Simulation summary

Calculations on a 2D sheet of ordered MoSe₁.₈Te₀.₂ (Cm) (2 layers thick) with MS-PBEl (remark: doubtful) yield an electron affinity of 4.12 eV.
Calculations on the (110) face of Ba₂MgO₆Se (Fm3̄m) (11.2-Å-thick slab) with HSE06 yield an electron affinity of 3.67 eV.
With PBEsol, we obtain for the (010) face of Cs₂Pb₂STe₂ (C2/m) (13.1-Å-thick slab) an electron affinity of 2.34 eV.
Calculations on the (101̄0) face of ClCs₃F₂ (P3̄m1) (11.4-Å-thick slab) with r2SCAN+D4 yield an electron affinity of 0.85 eV.
With HSE12s+SOC, we obtain for a 2D sheet of CoI₃ (R3̄) (2 layers thick) an electron affinity of 4.17 eV.
With SCAN+rVV10, we obtain for the (001) face of GeN₂Sr (P2₁/c) (7.9-Å-thick slab) an electron affinity of 1.80 eV.
Calculations on the (110) face of Mg₂N₂Zn (I4/mmm) (8.8-Å-thick slab) with LDA (remark: doubtful: the cell isn't fully relaxed) yield an electron affinity of 3.61 eV.
With HSE06, we obtain for the (001) surface of KCN (Pmmn) (10.5 Å film) an electron affinity of 0.97 eV.
Calculations on the (100) face of Cs₂H₄Pt (P4₂/mnm) (15.2-Å-thick slab) with LDA yield an electron affinity of 1.58 eV.
With PBEsol, we obtain for the (100) face of Cl₅Cs₂NbSe (I4mm) (10.9-Å-thick slab) an electron affinity of 4.64 eV.
Calculations on the (010) surface of RbGeF2Cl (P21/m) (12.0 Å film) with HISS yield an electron affinity of 1.80 eV.
With HISS, we obtain for a 2D sheet of AcOSbSe₂ (P4/nmm) (1 layer thick) an electron affinity of 4.92 eV.
Calculations on the (11-20) surface of MgBe2P2 (P-3m1) (5.4 Å film) with BLYP yield an electron affinity of 4.17 eV.
Calculations on a sheet of ScPS4 with HSEsol yield an electron affinity of 4.23 eV.
Calculations on the (11-20) surface of NaLi2LaP2 (P-3m1) (6.4 Å film) with HSE06 yield an electron affinity of 2.70 eV.
Calculations on the (100) face of Mg₂O₃Zn (Cmc2₁) (14.7-Å-thick slab) with TASK yield an electron affinity of 0.90 eV.